First-principles data

Calculations on the reaction Cu(dmap)2 → C10H23CuN2O2* + H* (by C-H scission; Cu(dmap)2 = bis(1-dimethylamino-2-propoxo)copper) on Cu (111), bare (1.48 nm² cell) with r²SCAN+rVV10 (remark: this method missed its lab check on barriers) yield a saddle-point energy relative to the isolated reactants of -1.59 eV.

Calculations on the reaction C5H13O2Si* + H2O → C5H14O3Si + H* at a full inhibitor layer of trimethoxy(propyl)silane (bound by Si(nPr)(OMe)3 → SiC5H13O2* + CH3O*; 1.7 per nm²) on bare TiN(100) surface (1.78 nm² cell, gas at 10 Pa) with transition-state theory on rev-vdW-DF2//r²SCAN+rVV10 (remark: r2SCAN+rVV10 missed its lab check on layers' densities and losses; other bonds change too) yield a k<sub>B</sub> T² d ln k/dT for the reaction from the adsorbed state at 250 °C of 1.53 eV, a log10 k<sub>fwd</sub> (k<sub>fwd</sub> in s⁻¹, adsorbed reactant) at 250 °C of -1.6 and a log10 of the reactive sticking probability at 250 °C of -13.9.

With transition-state theory on optB88-vdW//r²SCAN+rVV10, we obtain for the reaction HfCl4 → HfCl3* + Cl* at a full inhibitor layer of octylphosphonic acid (bound by OctPO3H2 → PC8H18O3* + ½ H2; 5.7 per nm²) on Ru (0001), bare (1.57 nm² cell, gas at 10 Pa) (remark: not checked against measurements; from a constrained structure, not a true saddle; includes a rearrangement of the surface; with estimated vibrations) a k<sub>B</sub> T² d ln k/dT for the reaction from the adsorbed state at 250 °C of 3.89 eV, a log10 k<sub>fwd</sub> (k<sub>fwd</sub> in s⁻¹, adsorbed reactant) at 250 °C of -25.5 and a log10 of the reactive sticking probability at 250 °C of -38.1.

With transition-state theory on optB88-vdW//r²SCAN+rVV10, we obtain for the reaction C8H17S* + H2O → OctSH + OH* at a full inhibitor layer of 1-octanethiol (bound by OctSH → C8H17S* + ½ H2; 6.1 per nm²) on W (110), bare (1.48 nm² cell, gas at 10 Pa) (remark: r2SCAN+rVV10 missed its lab check on layers' densities and losses; a higher saddle may lie on the way; other bonds change too) a log10 of the net rate per site in s⁻¹ at 150 °C, ignoring competing reactions of -22.1, a log10 of the net rate per site in s⁻¹ at 250 °C, ignoring competing reactions of -16.2, a log10 of the net rate per site in s⁻¹ at 350 °C, ignoring competing reactions of -12.3 and a log10 of the net rate per site in s⁻¹ at 450 °C, ignoring competing reactions of -9.4.

With rev-vdW-DF2//r²SCAN+rVV10, we obtain for the reaction O-H* + acetone → O-(acetone·H)* on amorphous HfO<sub>2</sub> with 6.7 OH/nm² (1.19 nm² cell) (remark: not checked against measurements; includes a surface proton's move; one patch of a glass that a learned potential made) an energy of the adsorbed products relative to the separated reactants of -0.46 eV.

Calculations on HfCl4 adsorbed on α-cristobalite SiO<sub>2</sub>(101) slab terminated with OCH<sub>3</sub> at 4.9 groups/nm² (1.63 nm² cell) with transition-state theory on HSE06-D3(BJ)//r²SCAN+rVV10 (remark: not checked against measurements) yield an Arrhenius E<sub>a</sub> for molecular desorption at 250 °C of 0.95 eV, a 150 °C rate constant for desorption as the intact molecule, as log10(k/s⁻¹) of 5.8, a 250 °C rate constant for desorption as the intact molecule, as log10(k/s⁻¹) of 8.0, a 350 °C rate constant for desorption as the intact molecule, as log10(k/s⁻¹) of 9.4 and a 450 °C rate constant for desorption as the intact molecule, as log10(k/s⁻¹) of 10.4.